compound & symmetry & functional & result \\
\hline
La2K2SiC3O12 & Pm, no. 6 & DFT (PBEsol) & density 3.656 g/cm³; mean distance to the nearest neighbour 1.604 Å; lattice constant a 6.335 Å; lattice constant b 5.292 Å; lattice constant c 8.293 Å; β of the conventional cell 90.23 ° \\
V2NbTaP4 & Cm, no. 8 & DFT (PBEsol) & density 7.269 g/cm³; mean distance to the nearest neighbour 2.420 Å; lattice constant a 11.37 Å; lattice constant b 3.240 Å; lattice constant c 6.458 Å; β of the conventional cell 106.3 ° \\
ordered NaBr0.25Cl0.75 & Pm-3m, no. 221 & DFT (PBEsol) & density 2.517 g/cm³; mean distance to the nearest neighbour 2.842 Å; lattice constant a 5.683 Å; mean distance from Br to its 6 nearest neighbours 2.842 Å; mean distance from Cl to its 6 nearest neighbours 2.842 Å \\
B2PN & Cm & DFT (PBEsol) & density 3.243 g/cm³; mean distance to the nearest neighbour 1.682 Å; lattice constant a 5.000 Å; lattice constant b 8.608 Å; lattice constant c 4.754 Å; β of the conventional cell 90.12 ° \\
MgZnSn2O6 & R3 & DFT (PBE) & density 5.955 g/cm³; mean distance to the nearest neighbour 2.047 Å; lattice constant a 5.328 Å; lattice constant c 14.40 Å; mean distance from Zn to its 3 nearest neighbours 2.022 Å; mean distance from Mg to its 3 nearest neighbours 2.080 Å \\
Ga4InAl3As8 & R3m, no. 160 & DFT (PBEsol) & density 4.757 g/cm³; mean distance to the nearest neighbour 2.465 Å; lattice constant a 8.091 Å; lattice constant c 19.84 Å; mean distance from In to its 4 nearest neighbours 2.578 Å; mean distance from Al to its 4 nearest neighbours 2.462 Å \\
NbTaLiNaO6 & C2, no. 5 & DFT (PBEsol) & density 5.140 g/cm³; mean distance to the nearest neighbour 1.991 Å; lattice constant a 5.126 Å; lattice constant b 9.652 Å; lattice constant c 5.299 Å; β of the conventional cell 99.87 ° \\
InGaAl2N4 & Pm & DFT (PBE) & density 5.032 g/cm³; mean distance to the nearest neighbour 1.936 Å; lattice constant a 5.266 Å; lattice constant b 3.246 Å; lattice constant c 5.687 Å; β of the conventional cell 90.18 ° \\